{"formula": "Al-terminated RuAl(100) with O at the transition state for inward diffusion", "case": "O coverage 5.6 nm⁻² (4 per cell), least strongly bound atom between its lowest-energy surface and subsurface (depth ≤ 2.15 Å) sites, others stay on the surface", "xc": "rev-vdW-DF2", "remark": "the saddle leads to a state with another adatom moved", "max. host atom displacement (combined effect of all O in the cell) [Å]": 0.98, "E_strain of the host lattice (whole cell, due to all O atoms) [eV]": 3.84}
{"formula": "subsurface interstitial Si under the Al-terminated γ-TiAl(110) surface", "case": "indices of the four-atom cell, 1.5 Si atoms/nm², most stable site up to 2.15 Å deep", "xc": "rev-vdW-DF2", "remark": "a whole plane shifted sideways, so it may depend on the slab's size; metastable, as a structure with a displaced host atom lies over 1 eV lower", "maximum host-atom displacement Δr_max [Å]": 0.96, "host-lattice strain energy [eV]": 2.73}